Computed values

DFT-PBE predicts that the Cd_Al defect (next to 2 As and 2 P) in GaInAl2P3As (space group Cm) (1 in 12) has an energy of substitution of 1.8 eV. DFT (LDA) predicts that the Al_Ga defect (site 3 of 3) in Ga3InAs2Sb2 (space group P3m1) (under +1.6% of biaxial strain in the (0001) plane, 1 in 12) (remark: doubtful: it includes the strain energy of another functional's geometry) has an energy of substitution of -0.2 eV. DFT-PBE gives the S_P defect in Zn3AgTiP4 (space group P-43m) (1 in 16) an energy of substitution of -1.5 eV. DFT-PBEsol gives the Br_Cl defect in fluorite-type strontium chloride (1 in 16) (remark: doubtful: it includes the strain energy of another functional's geometry) an energy of substitution of 0.5 eV. DFT (LDA) gives the Se_I defect in potassium tetrafluoroiodate (space group Fmmm) (1 in 4) an energy of substitution of 0.9 eV. DFT-PBE gives Zr substituting for Nb in SrNbRu2Si2 (space group P4mm) (1 in 4) an energy of substitution of -1.4 eV. PBE+D3(BJ) predicts that Sb substituting for Mo (site 1 of 3) in Mo2SSe3 (space group P-6m2) (1 in 12) has an energy of substitution of 4.4 eV. MACE-MPA-0+D3(BJ) (machine-learned potential) predicts that the Mg_Ga defect in GaBP2 (space group P3m1) (1 in 9) has an energy of substitution of 0.3 eV. DFT-PBE gives the O_N defect in Al3NP2 (space group C222) (1 in 4) (remark: doubtful: it includes the strain energy of another functional's geometry) an energy of substitution of -1.4 eV. DFT-PBEsol gives the Ni_As defect in BiCa4As (space group I4mm) (1 in 5) an energy of substitution of 3.8 eV. DFT-r2SCAN gives the C_N defect (site 2 of 2) in β-silicon nitride (1 in 16) (remark: doubtful) an energy of substitution of 3.6 eV. PET-OMat-S (machine-learned potential) predicts that Ga substituting for Sn in Au5Sn (space group R32) (1 in 4) has an energy of substitution of 0.0 eV. BLYP+D3 predicts that the Cl_S defect in ZnCdSSe (space group P3m1) (1 in 9) (remark: doubtful: it includes the strain energy of another functional's geometry) has an energy of substitution of 1.0 eV. PET-OMAD-S (machine-learned potential) predicts that the Cd_Na defect in Pd3NaO4 (space group Pm-3n) (1 in 4) has an energy of substitution of 0.9 eV. DFT-PBEsol gives the Pt_Co defect in fluorite-type cobalt disilicide (space group Fm-3m) (1 in 8) an energy of substitution of 0.2 eV. PET-OMat-S (machine-learned potential) gives C substituting for N (site 3 of 4) in Ge3N4 (space group P31c) (1 in 16) an energy of substitution of 2.3 eV. rVV10 predicts that the Ag_Mg defect in Sn4RuMg (space group I4/mcm) (1 in 4) (remark: doubtful: it includes the strain energy of another functional's geometry) has an energy of substitution of 0.5 eV. DFT-PBE predicts that the Pt_Cu defect in Cu2Sc (space group I4/mmm) (1 in 18) has an energy of substitution of -1.6 eV. DFT-PBEsol gives the Ge_Si defect in Li15Si4 (space group I-43d) (1 in 8) an energy of substitution of -0.4 eV. MACE-MPA-0+D3(BJ) (machine-learned potential) predicts that the B_C defect in BC8 carbon (1 in 32) has an energy of substitution of 0.7 eV. DFT-PBEsol gives the Ni_Co defect (next to 12 Co) in Co3Fe (space group P4/mmm) (1 in 24) an energy of substitution of 0.0 eV. PET-OMat-S+D3(BJ) (machine-learned potential) gives the Si_As defect (6-fold site) in a sheet of arsenic tritelluride (1 in 12) an energy of substitution of 0.1 eV. DFT-r2SCAN predicts that Ir substituting for Pd in Mg2Pd3O8 (space group P63mc) (1 in 6) (remark: doubtful: it includes the strain energy of another functional's geometry) has an energy of substitution of -1.1 eV. vdW-DF-C09 gives Pb substituting for In (site 2 of 2) in ε-InSe (space group P-6m2) (1 in 16) (remark: doubtful: it includes the strain energy of another functional's geometry) an energy of substitution of 1.2 eV.